{"compound": "orthorhombic BaSrIr4CuSb3", "space_group": "I212121", "method": "LDA (VWN)", "remark": "doubtful: it includes the strain energy of another functional's geometry", "excess enthalpy over a mechanical mixture of P-4m2 Sr2Ir4CuSb3 and P-4m2 Ba2Ir4CuSb3 [meV/atom]": 0.445}